{"compound": "Bi2S2Se", "space_group": "Immm", "method": "HSE06 hybrid DFT", "calculated E_gap [eV]": 1.18}
{"compound": "Au3Ge2", "space_group": "P-1", "system": "(010) facet, thickness t = 5.3 Å", "method": "DFT (PBEsol)", "electron work function [eV]": 4.53}
{"compound": "K2NaGaAs2", "system": "(010) film, about 7 Å thick, with Cs for the outermost K", "method": "PBEsol+D3(BJ)", "electron affinity (EA) [eV]": 1.08}
{"compound": "Hf4SSe3Te4", "space_group": "Pm", "system": "Va_Se[0] defect (site 2 of 3), 24 atoms per supercell, pure elements as reference", "method": "HSE06+D3(BJ)", "remark": "doubtful: it includes the strain energy of another functional's geometry", "E_f [eV]": 4.77}
{"compound": "Mg6SSe5", "space_group": "C2/m", "system": "(010) facet, thickness t = 5.7 Å", "method": "DFT (PBEsol)", "calculated direct band gap [eV]": 0.222}
{"compound": "NiPSe3", "space_group": "R-3", "method": "HSE06+D3", "remark": "not the ground state", "calculated E_gap [eV]": 1.69, "expt.": "NiPSe3 (C2/m): optical gap 1.2 eV"}
{"compound": "Mg2Ga2Al3", "space_group": "C2/m", "system": "(010) surface, 10.1 Å film", "method": "HSE06 hybrid DFT", "calculated E_gap [eV]": 0.00}
{"compound": "NiAl2Ru2", "space_group": "P4/m", "method": "optB88-vdW", "remark": "doubtful: it includes the strain energy of another functional's geometry", "formation energy [eV/atom]": -0.47}
{"compound": "Zr4RuPt3Ge4", "space_group": "Pm", "method": "PET-OMat-S (machine-learned potential)", "S-wave velocity of the polycrystalline material [km/s]": 2.610, "θD from the mean sound velocity [K]": 336.0}
{"compound": "anti-NiAs-type RhB", "system": "(10-10) facet, thickness t = 8.7 Å", "method": "r2SCAN+rVV10", "electron work function [eV]": 4.36}
{"compound": "Hf2NbGe", "space_group": "P4/mmm", "method": "DFT (PBEsol)", "θD from the mean sound velocity [K]": 272.6}
{"compound": "Y6TaNbO14", "space_group": "C2/m", "system": "neutral Y vacancy (site 3 of 3), 44-atom cell, from the pure elements", "method": "r2SCAN meta-GGA", "E_f [eV]": 14.00}